## hydroxylated monoclinic (-111) HfO2 with surface densities of 2.3 × 10¹⁴ cm⁻² terminal OH, 2.3 × 10¹⁴ cm⁻² bridging OH and 2.3 × 10¹⁴ cm⁻² H2O, F atom (bonded to 2 Hf of the surface; accepting an H bond from O) of reacted hexafluorobutadiene (split into F (on Hf) and C4F5 (on O)), at a coverage of 0.76/nm²
PBEsol ΔSCF on r2SCAN+rVV10 geometries results
remark: not checked against measurements; other products may be lower
shift in F 1s binding energy relative to F–C in gaseous C4F6 at 1.31 Å bond length: -5.10 eV